Q: What does r²SCAN give for RbLaTi2O6 (space group Pmm2, orthorhombic)?
A: The ρ is 5.61 g/cm³ and the atomisation energy per atom is 6.41 eV atom⁻¹.

Q: What does r²SCAN give for Mn3Ni4Cu2Al3 (space group Immm)?
A: The magnetic moment per atom is 1.09 μ_B/atom.

Q: What does HSE give for NaAgTe (space group P-6m2, hexagonal)?
A: The calculated lowest direct bandgap is 0.98 eV.

Q: What does r²SCAN give for ScFeRh2 (space group Fm-3m)?
A: The ρ is 8.57 g/cm³, the decomposition energy ΔEd (compound minus competing phases) is 41 meV per atom, the atomisation energy per atom is 5.51 eV atom⁻¹ and the DOS at the Fermi level is 0.45 per eV per atom.